Calculated properties

| crystal | system | method | remark | E_t − E_v (-1/-2), a-Si₃N₄ [eV] | E_C − E_t (-1/-2, a-Si₃N₄) [eV] | E_t − E_v (-1/-2), a-SiO₂ [eV] | E_C − E_t (-1/-2, a-SiO₂) [eV] |
|---|---|---|---|---|---|---|---|
| N vacancy near the SiO₂/Si₃N₄ interface | within a-Si₃N₄, 5.0 Å beyond interface 2, first shell of 3 Si | DFT-HSE06 | one site in one model; the glass itself may hold the carrier; not converged with the cell's size; this method missed its lab check | 4.23 | 0.22 | 6.56 | 0.91 |